Computed values

Task: estimate the DFT (PBEsol) result for polar orthorhombic (Pca21) Hf0.5Zr0.5O2 with Gd on 6.25% of the cation sites, Ge on 3.12% of the cation sites and compensating vacancies on 1.56% of the O sites (stress-free, one quasi-random Zr15Hf14Gd2GeO63 cell, single domain, axis 1 the long one and 3 along the polarization as counted from fluorite) (remark: not checked against measurements).
Answer: piezoelectric charge constant d31 -2.7 pm/V, piezoelectric charge constant d32 -2.2 pm/V, piezoelectric charge constant d15 -0.3 pm/V and piezoelectric charge constant d24 12.7 pm/V

Q: What does DFT-LDA give for cation-codoped polar orthorhombic Hf0.5Zr0.5O2 containing Sc (9.38% of cation sites) and V (9.38% of cation sites) (fully relaxed, one Hf13Zr13Sc3V3O64 special quasirandom structure (SQS), single-domain, x_1 along the long axis and x_3 along P, with P referenced to fluorite) (remark: not checked against measurements; uncertain, as one strain is very soft)?
A: The piezoelectric charge constant d31 is -3.5 pm/V, the piezoelectric charge constant d32 is -2.0 pm/V, the piezoelectric charge constant d15 is -25.6 pm/V and the piezoelectric charge constant d24 is 3.8 pm/V.